Q: What does binary-encounter-Bethe (BEB) theory on G0W0 levels//ωB97X-D3(BJ) give for gaseous GaMeI (name: iodo(methyl)gallium) (remark: not checked against measurements)?
A: The total electron-impact ionization cross section at 50 eV is 12.3 Å², the total electron-impact ionization cross section at 70 eV is 12.3 Å², the total electron-impact ionization cross section at 100 eV is 11.5 Å², the total electron-impact ionization cross section at 200 eV is 8.79 Å², the total electron-impact ionization cross section at 500 eV is 5.17 Å² and the total electron-impact ionization cross section at 1000 eV is 3.18 Å².

Task: estimate the binary-encounter-Bethe (BEB) theory on G0W0 levels//ωB97X-D3(BJ) result for gaseous YCp (name: (cyclopentadienyl)yttrium) (remark: not checked against measurements; a ground state's spin is unsure).
Answer: total electron-impact ionization cross section at 50 eV 18.5 Å², total electron-impact ionization cross section at 70 eV 18.5 Å², total electron-impact ionization cross section at 100 eV 17.3 Å², total electron-impact ionization cross section at 200 eV 13.1 Å², total electron-impact ionization cross section at 500 eV 7.47 Å² and total electron-impact ionization cross section at 1000 eV 4.48 Å²